Crystal	System	Method	Remark	Result
amorphous Si₃N₄ with 4.3 NH₂ and 4.3 NH per 100 Å² of surface	reaction HCOOH → O2CH* + H* (by O-H scission, opening one of the surface's Si-N bonds), 1.16 nm² supercell, gas pressure 10 Pa	transition-state theory on r2SCAN+rVV10	this method missed its lab check on sticking probabilities; its edge-sharing tetrahedra may be unusually reactive; one patch of a glass that a learned potential made; the product can fall back, so it assumes a further step that takes 1 s; the saddle may be that of another motion; the slab has a lower form; with estimated vibrations	log10 of net reaction events per site per second at 150 °C, disregarding competing reactions -2.4; log10 of net reaction events per site per second at 250 °C, disregarding competing reactions -4.5; log10 of net reaction events per site per second at 350 °C, disregarding competing reactions -5.9; log10 of net reaction events per site per second at 450 °C, disregarding competing reactions -6.9
amorphous SiO₂ with 4.1 OH/nm²	reaction O-H* + Ru(PhEt)(Et-chd) → O-Ru(PhEt)(Et-chd·H)* (Ru(PhEt)(Et-chd) = (1-ethyl-1,4-cyclohexadiene)(ethylbenzene)ruthenium) at a full inhibitor layer of (dimethylamino)trimethylsilane (bound by SiMe3(NMe2) + H* → SiC3H9* + C2H7N; 2.8 per nm²), less one molecule per cell,, 1.45 nm² supercell, gas pressure 10 Pa	transition-state theory on r2SCAN+rVV10	not checked against measurements; an unconfirmed saddle; one patch of a glass that a learned potential made; the product can fall back, so it assumes a further step that takes 1 s; the slab has a lower form; with estimated vibrations	log10 of net reaction events per site per second at 150 °C, disregarding competing reactions -15.5; log10 of net reaction events per site per second at 250 °C, disregarding competing reactions -15.7; log10 of net reaction events per site per second at 350 °C, disregarding competing reactions -15.8